Simulation summary

* AlRuTa (I4mm, No. 107), cell parameters taken from MoRuAl: DFT (r2SCAN) intrinsic resistivity at 300 K 53.5 μΩ cm
* SnNi2Sb (P-6m2, No. 187), -1.2% biaxial strain parallel to (0001): DFT (r2SCAN) intrinsic resistivity at 300 K 8.8 μΩ cm
* Al2IrRu3Ti2 (P4/mmm, No. 123): DFT (r2SCAN) intrinsic resistivity at 300 K 7.5 μΩ cm
* Ir2Nb3Zr3 (R32, No. 155), cell parameters taken from Ti3Nb3Ir2: DFT-PBEsol intrinsic resistivity at 300 K 25.4 μΩ cm
* BaCa (Cmmm): DFT-PBEsol intrinsic resistivity at 300 K 44.3 μΩ cm
* AlGa2MgCa (I-4m2, No. 119): DFT-PBEsol intrinsic resistivity at 300 K 12.1 μΩ cm
* TaMoW2 (P2/m): DFT-PBEsol intrinsic resistivity at 300 K 4.2 μΩ cm
* CuNiSr2 (R3m, No. 160), cell parameters taken from Sr2AuCu: DFT (r2SCAN) intrinsic resistivity at 300 K 16.2 μΩ cm
* ZnPd2Ti (I4/mmm, No. 139): DFT-PBEsol (remark: doubtful) intrinsic resistivity at 300 K 43.7 μΩ cm
* YB2C2 (P4/mbm, No. 127), cell parameters taken from LaB2C2: DFT-PBEsol intrinsic resistivity at 300 K 28.9 μΩ cm
* Mg6RhIn2 (P-62m): DFT-PBEsol intrinsic resistivity at 300 K 12.9 μΩ cm
* VW3 (Cmcm, No. 63), cell parameters taken from Nb3V: DFT-PBEsol intrinsic resistivity at 300 K 6.5 μΩ cm
* V3Zn (P4/mmm), on the lattice of V3Al: DFT-PBEsol intrinsic resistivity at 300 K 39.2 μΩ cm
* Zn3Sr2 (P-3m1, No. 164): DFT (r2SCAN) intrinsic resistivity at 300 K 23.9 μΩ cm
* Cu2VNbGe4 (P4mm, No. 99): DFT-PBEsol (remark: doubtful) intrinsic resistivity at 300 K 82.2 μΩ cm
* Al5Ni (C2/m, No. 12): DFT (r2SCAN) intrinsic resistivity at 300 K 7.2 μΩ cm
* ordered Nb0.5Ta0.5Mo2 (Cmm2, No. 35): DFT (r2SCAN) intrinsic resistivity at 300 K 6.2 μΩ cm
* SnAg2Au (I-4m2, No. 119): DFT-PBEsol intrinsic resistivity at 300 K 10.4 μΩ cm
* CuGaZn (P4/nmm): DFT (r2SCAN) intrinsic resistivity at 300 K 6.5 μΩ cm
* CuAuScMg (F-43m, No. 216), cell parameters taken from MgScIrCu: DFT (r2SCAN) intrinsic resistivity at 300 K 12.4 μΩ cm
* Sc4C2SSe (P-6m2): DFT-PBEsol (remark: doubtful) intrinsic resistivity at 300 K 54.9 μΩ cm
* Ga2Ni4ZrSc (P-6m2, No. 187): DFT-PBEsol intrinsic resistivity at 300 K 26.9 μΩ cm
* Nb2TiSi6 (C222, No. 21): DFT-PBEsol intrinsic resistivity at 300 K 14.9 μΩ cm
* AgZn2Nb (P4/mmm, No. 123): DFT (r2SCAN) intrinsic resistivity at 300 K 12.8 μΩ cm
* SnPtSc (P63mc, No. 186): DFT (r2SCAN) intrinsic resistivity at 300 K 36.9 μΩ cm
* Cu3Au-type Ir3V: DFT-PBEsol intrinsic resistivity at 300 K 11.3 μΩ cm
* MgAgPdPt (Pmmm, No. 47): DFT-PBEsol intrinsic resistivity at 300 K 4.8 μΩ cm
* MoW2C2Si (Cm, No. 8): DFT-PBEsol intrinsic resistivity at 300 K 30.5 μΩ cm
* CuIr (P4/nmm, No. 129), cell parameters taken from AgCu: DFT-PBEsol intrinsic resistivity at 300 K 22.7 μΩ cm
* W3Ti2C2N3 (P-6m2, No. 187): DFT (r2SCAN) intrinsic resistivity at 300 K 88.4 μΩ cm
* AlTi2N (R-3m, No. 166): DFT (r2SCAN) intrinsic resistivity at 300 K 22.3 μΩ cm; vs experiment: AlTi2N (P63/mmc): resistivity = 25 μΩ cm (300 K, residual resistivity ratio 8.6)
* MgPtPdSn (F-43m): DFT-PBEsol intrinsic resistivity at 300 K 17.3 μΩ cm